a free-standing (101) film of 6 cation layers cut from anatase (I41/amd) TiO2, 2×1 cell, bare, doped with 1 Ca for Ti and 1 O vacancy per 39 Å² cell, dopants in the second cation layer
functional: one-shot HSE06 on r2SCAN+rVV10 orbitals and geometries
remark: the same calculation in r2SCAN+rVV10 missed its lab check
segregation energy of Ca from the film's middle, negative if favorable: -0.070 eV per Ca